When the fcc cadmium(001) surface (6.8 Å thin film) is calculated with revPBE+D3(BJ), the electron work function is 3.8 eV. In experiments on Cd (P63/mmc), the work function is 4.1 eV (value at 0 K). We ran PBEsol on the (100) surface of Ti5NbN6 (C2/m) (9.0 Å film) and found that its electron work function is 3.3 eV. When the Zr2NbN3(10-10) surface (P-3m1) (5.5 Å thin film) is calculated with PBEsol, the electron work function is 3.8 eV. We ran r2SCAN on the (100) surface of PtNiSi (I-4m2) (3.9 Å film) and found that its electron work function is 5.2 eV. We ran r2SCAN on the (110) surface of Heusler TiAlRu2 (Fm-3m) (8.5 Å film) and found that its electron work function is 4.6 eV. We ran LDA on the HfPtSi2(010) surface (Pmc2_1) (6.8 Å thin film) and found that its electron work function is 3.6 eV. When the (11-20) surface of Co3Ge2 (P-6m2) (7.7 Å film) is calculated with PBE, the electron work function is 4.8 eV. We ran r2SCAN on the zinc-blende tantalum carbide(110) surface (8.4 Å thin film) and found that its electron work function is 4.1 eV. Experiment gives TaC (Fm-3m) a work function of 3.8 eV.